Simulation summary

Crystal  Symmetry  Case  Functional  Remark  Result
GaP  -  diffusion of interstitial N, net charge 0, unpaired electrons: 1  CCSD(T) embedded in RPA+  The program warned of lost_moment; The region's orbitals weren't clearly set apart from the rest in both structures, so the two regions may not be alike; The program warned of embedding_orbital_count_uncertain and lost_moment  energy barrier for migration in three dimensions 1.43 eV
α-quartz GeO2  -  diffusion of interstitial B, triply positive  RPA+ on HSE06's orbitals  r2SCAN's barrier changed by +0.32 eV from the smaller supercell to the larger, so it may not be converged in the cell's size; r2SCAN's value in the smaller cell, where this and the later corrections are taken, differs from the larger cell's by 0.32 eV; this method missed its lab check  migration energy barrier in the [0 0 1] direction 0.84 eV
BaLaMn2O6  P4/mmm  O migration by the vacancy mechanism, path: the easiest  r²SCAN+U on a learned potential's paths  -  E_mig 0.89 eV
tetragonal SrTiO3  -  diffusion of interstitial Mo, net charge +6  r2SCAN  In r2SCAN a form with the displaced host atom further from the guest, or the host further rearranged, lies up to 0.1 eV below the lowest compact form  3D migration energy barrier Em 3.28 eV
Ga2O3  -  In migration by the vacancy mechanism, β-phase, on Ga's site, paired with a vacancy of Ga, charge -3  HSE06  The r2SCAN search in the smaller supercell gave a path whose top lies 0.4 eV above this path's highest saddle in that same cell; this method missed its lab check  migration energy barrier in the [0 1 0] direction 1.89 eV
bulk 2H-MoS2  -  diffusion of interstitial Si, doubly positive  HSE06  this method missed its lab check  diffusion barrier in the (0 0 1) plane 1.27 eV
polar orthorhombic HfO2  -  diffusion of interstitial S, doubly positive  RPA+ on r²SCAN's orbitals  this method missed its lab check  migration energy barrier in the [0 0 1] direction 1.23 eV
LaAlO3  -  Cl migration by the interstitial mechanism, rhombohedral, charge +1  RPA+ on r²SCAN's orbitals  this method missed its lab check  energy barrier for migration in three dimensions 1.92 eV